| Formula | System | Method | Remark | Result |
|---|---|---|---|---|
| Nd/Al co-doped BaTiO$_{3}$ perovskite (1 Nd replacing Ba and 1 Al replacing Ti per 8 f.u.) | single SQS cell, stress σ = 0, SG R3m, pseudocubic setting with a ≤ b ≤ c | PBEsol on r2SCAN+rVV10 geometries | not checked against measurements | avg. Ti Born effective charge (BEC, aa component) 6.40 e; mean Ti BEC along b 6.40 e; average Born effective charge of Ti along the c axis 6.40 e; avg. Al Born effective charge (BEC, aa component) 4.01 e; mean Al BEC along b 4.01 e; average Born effective charge of Al along the c axis 4.01 e |
| Na/F co-doped CaTiO$_{3}$ perovskite (1 Na replacing Ca and 1 F replacing O per 8 f.u.) | lowest-energy configuration found, zero stress, space group Pm, pseudocubic axes with a ≤ b ≤ c | PBEsol on r2SCAN+rVV10 geometries | not checked against measurements | avg. Ti Born effective charge (BEC, aa component) 6.83 e; mean Ti BEC along b 6.48 e; average Born effective charge of Ti along the c axis 6.63 e; avg. O Born effective charge (BEC, aa component) -3.11 e; mean O BEC along b -2.93 e; average Born effective charge of O along the c axis -3.05 e |
| rutile TiO$_{2}$ supercell (16 formula units) with 2 Sc and 1 W substituting for Ti atoms | space group Cm, lowest-energy configuration sampled, fully relaxed at zero pressure, a ≤ b in the parent rutile frame | PBEsol on r2SCAN+rVV10 geometries | not checked against measurements; the rutile cell can't hold a distortion that may lower it | avg. Ti Born effective charge (BEC, aa component) 6.07 e; mean Ti BEC along b 6.07 e; average Born effective charge of Ti along the c axis 7.42 e; avg. W Born effective charge (BEC, aa component) 8.46 e; mean W BEC along b 8.46 e; average Born effective charge of W along the c axis 8.81 e |
| rutile TiO2 with 1 B for Ti and 1 Ta for Ti in 16 formula units | lowest arrangement found, stress-free, space group P1, the ideal rutile cell's axes a ≤ b | PBEsol on r2SCAN+rVV10 geometries | not checked against measurements; the rutile cell can't hold a distortion that may lower it | avg. Ti Born effective charge (BEC, aa component) 5.90 e; mean Ti BEC along b 5.98 e; average Born effective charge of Ti along the c axis 7.21 e; avg. Ta Born effective charge (BEC, aa component) 7.40 e; mean Ta BEC along b 8.05 e; average Born effective charge of Ta along the c axis 7.43 e |
| rutile TiO$_{2}$ supercell (16 formula units) with 1 La substituting for Ti and 1 Cl for O | space group Cm, lowest-energy configuration sampled, fully relaxed at zero pressure, a ≤ b in the parent rutile frame | PBEsol on r2SCAN+rVV10 geometries | not checked against measurements; the rutile cell can't hold a distortion that may lower it; its symmetry isn't settled | avg. Ti Born effective charge (BEC, aa component) 5.46 e; mean Ti BEC along b 5.46 e; average Born effective charge of Ti along the c axis 6.93 e; avg. La Born effective charge (BEC, aa component) 4.24 e; mean La BEC along b 4.24 e; average Born effective charge of La along the c axis 5.50 e |
| anatase TiO$_{2}$:Sc,Sb (1 Sc and 1 Sb at Ti sites, 16-formula-unit cell) | lowest-energy config. found, stress = 0, SG Pm, ideal anatase axes a ≤ b | PBEsol on r2SCAN+rVV10 geometries | not checked against measurements | avg. Ti Born effective charge (BEC, aa component) 6.35 e; mean Ti BEC along b 6.30 e; average Born effective charge of Ti along the c axis 5.58 e; avg. Sb Born effective charge (BEC, aa component) 5.80 e; mean Sb BEC along b 5.94 e; average Born effective charge of Sb along the c axis 5.08 e |